aluminum orthotantalate [P2/c] / HSE06+BSE / exciton binding energy (lowest direct state) 0.952 eV / E_opt (first bright exciton) 4.700 eV / real part of the complex refractive index at 589 nm with excitonic effects 2.127
LuO₂ [C2/m] / HSE06+BSE (remark: doubtful) / exciton binding energy (lowest direct state) 1.640 eV / E_opt (first bright exciton) 4.294 eV / real part of the complex refractive index at 589 nm with excitonic effects 2.090
Mg2HfO4 [Imma] / HSE06+BSE / exciton binding energy (lowest direct state) 0.908 eV / E_opt (first bright exciton) 5.401 eV / real part of the complex refractive index at 589 nm with excitonic effects 1.922
SrPbSn₂O₆ [R3], uniaxial strain ∥ [0001]: +1.6% / HSE06+BSE / exciton binding energy (lowest direct state) 0.477 eV / E_opt (first bright exciton) 3.462 eV / real part of the complex refractive index at 589 nm with excitonic effects 2.219
hafnium zirconate [I4̄m2], +1.5% (001) biaxial strain / HSE06+BSE / exciton binding energy (lowest direct state) 0.570 eV / E_opt (first bright exciton) 5.217 eV / real part of the complex refractive index at 589 nm with excitonic effects 2.119
Hf₃N₂O₃ [Cmcm] / HSE06+BSE / exciton binding energy (lowest direct state) 0.471 eV / E_opt (first bright exciton) 4.246 eV / real part of the complex refractive index at 589 nm with excitonic effects 2.298
h-boron nitride, sheared by +4.5% between the [0001] and [11̄00] axes / G0W0+BSE / exciton binding energy (lowest direct state) 0.694 eV / E_opt (first bright exciton) 6.094 eV / real part of the complex refractive index at 589 nm with excitonic effects 2.060 [experiment: unstrained BN (3-coordinated, P63/mmc): refractive index = 1.952 (at 589 nm, mean over crystal directions); unstrained BN (hexagonal, P63/mmc): exciton binding energy = 130 meV, or 0.13 eV]
Cs₂LiAlCl₆ [Fm3̄m], under 1 GPa / G0W0+BSE / exciton binding energy (lowest direct state) 0.817 eV / real part of the complex refractive index at 589 nm with excitonic effects 1.780
CaPb₃F₈ [Pm3̄m] / HSE06+BSE / exciton binding energy (lowest direct state) 1.005 eV / E_opt (first bright exciton) 4.799 eV / real part of the complex refractive index at 589 nm with excitonic effects 1.941
Mg₂ZnC₃N₆ [C2/m], under 16 GPa / HSE06+BSE / exciton binding energy (lowest direct state) 0.766 eV / E_opt (first bright exciton) 4.315 eV / real part of the complex refractive index at 589 nm with excitonic effects 2.020
dimagnesium silicate [P3̄m1], +0.5% (0001) biaxial strain / G0W0+BSE / exciton binding energy (lowest direct state) 0.767 eV / real part of the complex refractive index at 589 nm with excitonic effects 1.668 [experiment: unstrained Mg2SiO4 (olivine): refractive index = 1.651 (at 589 nm, mean index)]
Ba2MgO2I2 [I4/mmm] / HSE06+BSE / exciton binding energy (lowest direct state) 0.730 eV / E_opt (first bright exciton) 3.992 eV / real part of the complex refractive index at 589 nm with excitonic effects 2.119